Computed values

Formula & Space group & System & Functional & Remark & Initial-state O 1s binding-energy shift from the perfect crystal (one atom 3.1 Å from the defect's centre) [eV] & Initial-state O 1s binding-energy shift from the perfect crystal (one atom 3.2 Å from the defect's centre) [eV] & Initial-state O 1s binding-energy shift from the perfect crystal (one atom 3.3 Å from the defect's centre) [eV] & Initial-state O 1s binding-energy shift from the perfect crystal (one atom 3.4 Å from the defect's centre) [eV] & Initial-state O 1s binding-energy shift from the perfect crystal (one atom 3.5 Å from the defect's centre) [eV] & Initial-state O 1s binding-energy shift from the perfect crystal (one atom 3.6 Å from the defect's centre) [eV] \\
\hline
ordered Hf$_{0.5}$Zr$_{0.5}$O$_{2}$ & Pc & $\mathrm{W_{Hf}}$–$\mathrm{C_{O}}$ pair, 0 charge state, polar o-phase, Hf and Zr ordered on alternate (001) planes, O site with O–Hf = 2.04–2.13 Å (×2) and O–Zr = 2.17 Å (×1) & DFT (r2SCAN) & such values missed their lab check & 0.05 & -0.04 & -0.21 & 0.05 & 0.05 & 0.04 \\